Simulation summary

An Ag dopant on a B site (Ag$_{\mathrm{B}}$) in h-BN (P6$_{3}$/mmc) was studied in DD-RSH-CAM (remark: this charge state isn't settled), where its distance between Ag and its nearest neighbor N in the +1 charge state equals 2.14 Å, its displacement of Ag from the lattice site in charge state +1 equals 1.30 Å, its distance between Ag and its nearest neighbor N in the 0 charge state equals 2.12 Å, its displacement of Ag from the lattice site in charge state 0 equals 1.22 Å, its distance between Ag and its nearest neighbor N in the -1 charge state equals 2.16 Å and its displacement of Ag from the lattice site in charge state -1 equals 1.24 Å.

Within r2SCAN+rVV10, a free-standing (001) film of 6 cation layers cut from polar orthorhombic (Pca21) ZrO2 (polar axis c, with 2 × (O replaced by NH) on each face per 27 Å² cell, faces named by its polarization as cut) (remark: not checked against measurements; the film left that phase as it relaxed, and what it became depends on the search; sensitive to the arrangement of H; the k-mesh can miss a band edge) is found to have an ionization energy at the positive polar face of 5.53 eV, an E$_{vac}$ − E$_{VBM}$ at the negative polar surface of 5.53 eV, an electron affinity (EA) on the face with positive polarisation charge of 2.17 eV, an electron affinity (EA) on the face with negative polarisation charge of 2.16 eV and a calculated energy band gap (counting any surface states) of 3.37 eV.

Within HSE, a Ge dangling bond (backed by two Ge and one O) with P in place of the Ge near the interface of HfO2 on Ge(001) (0.3 Å into the Ge from interface 2, the lower (001) face of Ge against HfO2) (remark: one site in one model; this method missed its lab check) is found to have a Fermi contact term of the P$\bar{3}$1 hyperfine interaction on the highest-spin-density atom, charge state -1 of 50.6 MHz.

Within rev-vdW-DF2, the reaction Mo(N(CH3)2)4* → Mo(N(CH3)2)3* + N(CH3)2* on Si-terminated hexagonal MoSi2(10-11) (remark: this method missed its lab check; the saddle has no imaginary mode on a rigid slab; further bonds break past the saddle) is found to have an E$_{TS}$ − E$_{IS}$, with the adsorbed reactant as initial state of 0.11 eV and a transition-state energy relative to the gas-phase reactant of -2.40 eV.

A surface O atom (bonded to 2 Al, and to Si of the adsorbate; 0.3 Å above the adsorbate-free surface's top heavy atom) beside intact adsorbed SiF4 on bare α-Al2O3(0001) (coverage 0.73 per nm²) was studied in r2SCAN+rVV10 (remark: partly dissociated, with a bond stretched by over 18%; a bond of the surface opens), where its smallest bond length d(O–Al) equals 1.86 Å, its longest O-Al bond distance equals 2.00 Å and its interatomic distance of the O-Si bond (substrate to adsorbate) equals 1.66 Å.

Vacancy-mediated Pt diffusion in Al$_{3}$Ti (I4/mmm) (on Al's site, paired with a vacancy of Al) was studied in RPBE on r2SCAN geometries (remark: not checked against measurements; the host rearranges differently round the pair and the lone vacancy), where its E$_{b}$(solute–vacancy), with E$_{b}$ > 0 for attraction equals 0.37 eV.

The 28 In atoms in amorphous In-Ga-Zn oxide (In:Ga:Zn = 2:1:2) (defect-free, quenched sample 2) was studied in r²SCAN (remark: not checked against measurements; a learned potential made the glass), where its mean initial-state 1s binding energy of the 9 In atoms bound to 5 O minus that of all In atoms equals 0.11 eV and its mean initial-state 1s binding energy of the 17 In atoms bound to 6 O minus that of all In atoms equals -0.06 eV.

The reaction O-H* + MoOF4 → O-MoF4(OH)* on Cu$_{2}$O(100) with 5.6×10¹⁴ cm⁻² bridging OH (copper native oxide model) (1.43 nm² cell) was studied in HSE06-D3(BJ)//r2SCAN+rVV10 (remark: not checked against measurements; its electronic state is in doubt), where its ΔE$_{rxn}$ (separated reactants → adsorbed products, surface annealed) equals -1.17 eV.

gaseous PbH2⁻ (doublet, anion of: lead dihydride) was studied in ωB97X-D3(BJ), where its ω_1 (harmonic, 3 modes in ascending order) equals 712 cm^-1, its ω_2 (harmonic, 3 modes in ascending order) equals 1457 cm^-1 and its ω_3 (harmonic, 3 modes in ascending order) equals 1459 cm^-1.

Interstitial W in ZrSiO4 (I41/amd) was studied in r²SCAN (remark: the spin is unsure; a lower state may be missing), where its N$_{unpaired}$ (q = -2) equals 0.0, its N$_{unpaired}$ (q = -4) equals 0.0, its W site-projected magnetic moment inside the PAW augmentation sphere, defect charge +5 equals 0.76 Bohr magnetons, its W site-projected magnetic moment inside the PAW augmentation sphere, defect charge +2 equals 1.60 Bohr magnetons, its W site-projected magnetic moment inside the PAW augmentation sphere, defect charge +1 equals 0.90 Bohr magnetons and its W site-projected magnetic moment inside the PAW augmentation sphere, defect charge -1 equals 0.82 Bohr magnetons.

The etch step *AlF2 + *F → AlF3(g) (the Al is an adatom, and takes F from the terrace) on Al(111) with 8.2 F per nm² on its terrace (1.10 nm² cell) was studied in r2SCAN+rVV10 (remark: other bonds change too; the saddle may be that of another motion), where its zero-point vibrational energy correction to the reaction barrier from the path's starting geometry equals 0.00 eV.

an antiparallel bilayer of CdI2-type CaCl2 on InSe in AbbA AcB stacking (sites lettered from the bottom, anions in capitals, strained to a common lattice) was studied in optB86b-vdW (remark: not checked against measurements), where its electrostatic potential jump from the vacuum below to the vacuum above equals 80.6 mV.

The O atom (of those within 4 Å) whose 1s level changes most at an O vacancy holding one H (charge -1; with two electrons trapped on metals) in a-In–Ga–Zn–O with cation ratio In:Ga:Zn = 3:1:2 was studied in r2SCAN ΔSCF (remark: not checked against measurements; a learned potential made the glass; most sites may ionize in a larger cell; some sites include a lasting rearrangement of the glass; most sites are probably less stable than at charge +1), where its O 1s binding energy shift scatter (1σ, 10 sites) equals 0.46 eV.

Within PBE0-D3(BJ)//ωB97X-D3(BJ), an intermediate in the gas-phase ligand-exchange reaction MoO$_{2}$Cl$_{2}$ + AlI$_{3}$ → MoO$_{2}$ClI + AlClI$_{2}$ (singlet, with both the old and the new bonds) (remark: not checked against measurements) is found to have an enthalpy relative to the separated reactants at 298 K of -51.4 kJ mol⁻¹.

Within HSE, a vacancy of In in InGaZnO4 (P2/m) (with its cations ordered, on the In site with 6 O neighbours at a mean 2.19 Å, net spin 1 μB at charge -2 and 0 μB at charge -3) is found to have a charge-state transition level (2-/3-) referenced to the VBM of 1.47 eV and a charge-state transition level (2-/3-) under the CBM of 1.55 eV.

Within RPBE//rev-vdW-DF2, the Ir(CH$_{2}$CHCH$_{2}$)$_{2}$* + H* → Ir(CH$_{2}$CHCH$_{2}$)* + CH$_{3}$CHCH$_{2}$* step on the (111) surface of Ir (remark: this method puts whole depositions too far uphill) is found to have a surface reaction energy ΔE, each adsorbate in its own cell of -0.27 eV.

Within transition-state theory with Eckart tunneling on PW6B95-D3(BJ)//ωB97X-D3(BJ), the gas-phase oxidative addition Ru(CH2CHCH2)2 + SiH2Cl2 → RuH(CH2CHCH2)2(SiHCl2) (remark: the same calculation in ωB97M-V missed its lab check on rates; in ωB97M-V at 300 °C it's limited by collisions, so only an upper bound; overstated, as the saddle lies below the reactants; may be far slower at low pressure) is found to have a log10 of the bimolecular rate constant in cm³/(molecule·s) at 100 °C (high-pressure limit) of -9.6, a log10 of the bimolecular rate constant in cm³/(molecule·s) at 200 °C (high-pressure limit) of -9.5, a log10 of the bimolecular rate constant in cm³/(molecule·s) at 300 °C (high-pressure limit) of -9.5 and a log10 of the bimolecular rate constant in cm³/(molecule·s) at 400 °C (high-pressure limit) of -9.4.

La11Ni4In9 (Cmmm) (r2SCAN structure, axes c < a < b) was studied in HSE, where its ρ₀λ product along a (constant mean free path approximation) equals 74.1 ×10⁻¹⁶ Ω m², its ρ₀λ product along b (constant mean free path approximation) equals 58.5 ×10⁻¹⁶ Ω m², its c-axis ρ₀λ figure of merit in the constant-mean-free-path approximation equals 17.2 ×10⁻¹⁶ Ω m² and its ρλ (constant λ, from direction-averaged σ) equals 33.8 ×10⁻¹⁶ Ω m².

H in an interstitial position paired with a Mg dopant on a Si site (H$_{\mathrm{i}}$–Mg$_{\mathrm{Si}}$) in β-Si$_{3}$N$_{4}$ (P6$_{3}$/m) (charge 0, spin 1/2, about Cs symmetry, nucleus: N with 2 Si at 1.73 to 1.74 Å and 1 Mg at 1.94 Å, with the most spin) was studied in HSE, where its spin-up minus spin-down p occupation in the atom's PAW sphere equals 0.478 electrons.

m-Hf$_{0.5}$Zr$_{0.5}$O$_{2}$ (space group P21/c) with uncompensated oxygen vacancies at 1.56% of oxygen sites (clamped to the polar phase's (111) plane at -2% biaxial strain, in its own lowest orientation, one quasi-random Hf16Zr16O63 cell) was studied in GGA-PBEsol (remark: not checked against measurements; the monoclinic phase is strongly distorted), where its mean static k value at fixed strain equals 21.6, its clamped out-of-plane static permittivity, long axis ≈55° and twofold axis ≈55° from the film normal, normal within its acute angle equals 20.6, its ⟨ε$_{∞}$⟩ equals 5.31, its lowest principal static dielectric constant at constant strain equals 16.4, its intermediate principal static dielectric constant (strain-clamped) equals 21.0 and its largest principal static relative permittivity ε^S equals 27.3.

An O atom (neighbours Zn at 1.93 Å (which has 4 O), Zn at 1.97 Å (4 O), In at 2.04 Å (5 O); 2.77 Å from the defect) at interstitial H (charge -1; as H on metal; nearest metals Zn at 1.6 Å, Zn at 2.0 Å, Zn at 2.5 Å, Zn at 2.7 Å and Zn at 3.1 Å) in a-In–Ga–Zn–O with cation ratio In:Ga:Zn = 1:1:4 was studied in r²SCAN (remark: such values missed their lab check; a learned potential made the glass; usually not the lowest form at this charge; the sign means little, as η is near 1), where its electric quadrupole coupling constant C_Q of the O-17 nucleus equals 4.32 MHz and its EFG asymmetry parameter η equals 0.94.

Within r²SCAN, Si on Ga's site in alpha-Ga2O3 (R-3c) (charge +1) is found to have a Si displacement from the ideal lattice site of 0.12 Å.

Within ωB97M-V//r2SCAN+rVV10, the reaction Sc* + 3 F* + 3 Al(CH3)3(g) → Sc vacancy + Sc(CH3)3(g) + 3 AlF(CH3)2(g) at a top Sc atom (originally bonded to 6 F) on sixfold-coordinated site on ScF$_{3}$(100) (1.62 nm² cell) (remark: r2SCAN+rVV10 missed its lab check on which materials etch; includes a rearrangement of the surface; the vacancy's form may be peculiar to r2SCAN+rVV10) is found to have an energy change of the overall reaction per etched atom of 6.17 eV.

Within r2SCAN+rVV10, the etch step (*O)3Si(OH) + H2O(g) + H2O(g) → (*O)2Si(OH)2 + *OH + H2O(g) (H2O breaking the Si-O back bond, with a second H2O as the proton's relay) on SiO$_{2}$(101) (α-cristobalite) with a surface hydroxyl density of 4.9 nm⁻² in the form of single silanols (1.63 nm² cell) (remark: this method missed its lab check on barriers; a higher saddle may lie on the way) is found to have a reaction barrier with respect to the adsorbed reactant of 1.71 eV, a transition-state energy vs. reactants at infinite separation of 0.17 eV and a reverse activation energy from the adsorbed products of 0.27 eV.